DFT results

Crystal	Space group	System	experiment	Method	Theoretical smallest direct gap [eV]
monoclinic Bi₃SbTe₆	Cm	-	-	PBE+D3	0.215
InSb-I(110)	-	film thickness 13.9 Å	bulk InSb (zincblende, F-43m): band gap 0.17 eV (300 K)	GGA-PBE	0.441
monoclinic AgKO₃Si(001)	C2/c	film thickness 5.0 Å	-	PBE0@PBE	4.939
GaAlN2	R3m	(11-20) surface, 9.4 Å film	-	GLLB-SC	4.212
ordered Zr₀.₅Ti₀.₅O₂	-	(100)-oriented film, roughly 8 Å in thickness, outermost O sites occupied by S	-	HSE06	4.194
InScS3	P63/mmc	(10-10) surface, 3.6 Å film	-	rev-vdW-DF2	0.657
monoclinic Ge₂N₄Sn(010)	P2₁/m	film thickness 8.0 Å	-	r²SCAN	0.494
tetragonal FH₃Na₄	P4/mmm	-	-	GGA-PBE	4.655
rhombohedral O₃Sc₂(112̄0)	R3̄	film thickness 5.4 Å	bulk O3Sc2 (Ia-3): band gap 6.0 eV (approximate)	GGA-PBE	3.653
CuPt-ordered Ga₀.₅Al₀.₅As(112̄0)	R3m	film thickness 10.0 Å	-	r²SCAN	1.488
BCT-OZn(110)	-	film thickness 17.6 Å	bulk OZn (P63mc): band gap 3.35 eV (300 K)	HSE06@PBE	2.626
monoclinic ordered Cd₀.₂₅Hg₀.₂₅Zn₀.₅S(010)	Cm	film thickness 5.9 Å	-	HSE06@PBE	3.022